free-standing ZrO2 slab (parent phase: polar orthorhombic Pca21, orientation: (111), cation layers: 5), polarization along c, 1 F⁻ adsorbed on the positive surface and 1 H⁺ on the negative surface per 46 Å² cell; r2SCAN+rVV10 (remark: not checked against measurements); mean bond length of OH bound to 2 cations (at the polarization's negative face): 2.22 Å; mean Bader charge of OH bound to 2 cations (at the polarization's negative face): -0.72 e
t-HfO2 (001) slab in vacuum (P42/nmc, 6 cation layers), hkl in the 3.6 × 3.6 × 5.2 Å cell setting, 1 HF/25 Å² adsorbed on each face; r2SCAN+rVV10 (remark: not checked against measurements; the film left that phase as it relaxed, and what it became depends on the search; sensitive to the arrangement of H); mean bond length of OH bound to 2 cations (at the face with the lower vacuum level): 2.14 Å; mean Bader charge of OH bound to 2 cations (at the face with the lower vacuum level): -0.65 e